crystal, system, functional, remark, result
Si–O bond cleavage in Si(OSiH3)(OH)F-OSiH3 (a cluster model of SiO2) by aqueous F⁻ in the presence of NH4⁺, "3 more waters included explicitly, 1 mol dm⁻³ etchant with its components already associated, proceeds associatively", r²SCAN-D4/SMD//B3LYP-D4, this method missed its lab check, Δ‡G at 25 °C (greatest increase from the reactants or any preceding local minimum) 62.3 kJ/mol; lg(k/s⁻¹) per bond from Eyring theory at 25 °C and c(preassociated etchant) = 1 mol/L 1.9
aqueous-phase HF2⁻ attack cleaving the Ge–N linkage of the GeF3-NH2 cluster representing an oxidized germanium nitride surface, "microsolvated by 3 additional waters, etchant at 1 mol L⁻¹, second alternative to the lowest-energy path found, associative mechanism", ωB97M-V/SMD//B3LYP-D4, "this method missed its lab check; rough, as a constrained structure stands in for a saddle", Δ‡G at 25 °C (greatest increase from the reactants or any preceding local minimum) 87.6 kJ/mol
Ti–O bond cleavage in TiF3-OTi(OH)3 (a cluster model of TiO2) by HF together with H3O⁺ in aqueous solution, "pathway with the new ligand coordinating to the metal first, 3 additional explicit waters, preformed etchant complex at 1 mol/L", PBE0-D3(BJ)/SMD//B3LYP-D4, "this method missed its lab check; the metal has fewer neighbors than in many solids, so may react far more easily than its film; the metal may hold too few waters; ωB97M-V's barriers on metals are below measured ones; forms with a further bridge, which can be much lower, were left out", Δ‡G at 25 °C (greatest increase from the reactants or any preceding local minimum) 49.3 kJ/mol; lg(k/s⁻¹) per bond from Eyring theory at 25 °C and c(preassociated etchant) = 1 mol/L 4.2
Si-O bond-breaking step in wet etching of low-k OSG (modeled by the Si(CH3)(OH)2-OSiH3 cluster) by aqueous F⁻, "associative pathway, 6 additional explicit waters, etchant concentration 1 mol/L", LC-ωPBE-D3(BJ)/SMD//B3LYP-D4, this method missed its lab check, Δ‡G at 25 °C (greatest increase from the reactants or any preceding local minimum) 65.8 kJ/mol; log10(k_Eyring/s⁻¹) per bond at 25 °C with 1 mol/L etchant 1.3